| Crystal | Space group | Case | Theory | Result | experiment |
|---|---|---|---|---|---|
| α-magnesium sesquicarbide | - | (100) face, 7.9 Å thick | r2SCAN | ionization energy 4.64 eV | - |
| TiNb2V2B6 | Cmmm | Zr_Nb center, 1/8 substitution | PBEsol | density of states within about 0.4 eV of the Fermi level 0.248 states/eV per atom | - |
| VRh3 | P63/mmc | neutral N interstitial, 24-atom cell, V-rich | r2SCAN | defect formation energy 0.96 eV | - |
| Ba4Zn2In | R-3m | (10-11) face, 4.9 Å thick | BEEF-vdW | density of states within about 0.2 eV of the Fermi level 1.388 states/eV per atom | - |
| Y3ScIn4N8 | Cm | Ti_In center (site 3 of 4), 1/8 substitution | r2SCAN | substitution energy -2.73 eV | - |
| NbW2Mo4 | I4mm | (100) face, 7.9 Å thick | r2SCAN | mean distance to the nearest neighbour 2.642 Å; distance between the film's outermost nuclei 6.237 Å; shortest distance between two atoms 2.547 Å | - |
| TiAl2 | Pmmn | (010) face, 7.5 Å thick | LDA | density of states within about 0.2 eV of the Fermi level 0.808 states/eV per atom | - |
| Fe2PtNi4 | Cm | (010) surface, 5.1 Å film | PBEsol | density of states within about 0.2 eV of the Fermi level 1.235 states/eV per atom; spin polarisation near the Fermi level -69.31 %; largest spin moment on one atom 3.081 μB | - |
| CaTlTeI | - | Se_I center in a sheet, 1/9 substitution | LDA | net spin moment of the cell 1 μB; largest spin moment on one atom 0.571 μB | - |
| Hf3Zr2C3N2 | P1 | neutral Hf_Zr center (site 1 of 2), supercell size: 30 atoms | r2SCAN+SOC | density of states within about 0.4 eV of the Fermi level 0.209 states/eV per atom | - |
| 2H-tungsten diselenide | - | - | r2SCAN+D3(BJ) | lattice constant a 3.299 Å; lattice constant c 13.07 Å; density 9.210 g/cm³; mean distance to the nearest neighbour 2.530 Å; mean distance from Se to its 3 nearest neighbours 2.530 Å | a = 3.286 Å (2H), density = 9 g/cm³ (hexagonal) |
| Ag3Br2Cl2 | P-1 | - | r2SCAN | energy of formation -0.58 eV/atom | - |
| Y2ZnIn | P4/mmm | (110) face, 12.7 Å thick | PBEsol | density of states within about 0.2 eV of the Fermi level 0.978 states/eV per atom | - |
| Cu5O8 | F-43m | - | WC | density of states within about 0.4 eV of the Fermi level 0.765 states/eV per atom; spin polarisation near the Fermi level 43.56 %; largest spin moment on one atom 0.518 μB | - |
| B20 nickel monosilicide | - | In_Ni center, 1/16 substitution | PBEsol | density of states within about 0.4 eV of the Fermi level 0.357 states/eV per atom | - |
| LiNbO3-type zinc metastannate | - | Te_Sn center, 1/8 substitution | HSE06 | substitution energy 3.43 eV | - |
| La2CuSn6 | Amm2 | (010) surface, 8.9 Å film | r2SCAN | work function 3.98 eV | - |
| HfPd4In3 | I4/mmm | (100) face, 9.3 Å thick | HSE06 | work function 4.52 eV | - |
| Li2O | Fm-3m | (311) surface, 9.7 Å film | r2SCAN | surface energy 1.68 J/m2 | - |
| Zr4C2NO | R-3m | neutral Va_O center, supercell size: 32 atoms | HSE06 | density of states within about 0.4 eV of the Fermi level 0.252 states/eV per atom | - |
| ZrTaW2C4 | P21/m | (001) surface, 9.0 Å film | r2SCAN+SOC | work function 3.27 eV | - |
| Ti2RhC | R-3m | - | PBEsol | energy of formation -0.77 eV/atom | - |
| Ti10Sn7 | P-31m | Hf_Ti center (14-fold site), 1/20 substitution | r2SCAN+SOC | density of states within about 0.4 eV of the Fermi level 0.809 states/eV per atom | - |
| Ru2Co5Ni3 | P3m1 | - | PET-OMat-S (machine-learned potential) | elastic constant C44 83.78 GPa; Poisson's ratio (Hill average) 0.292 | - |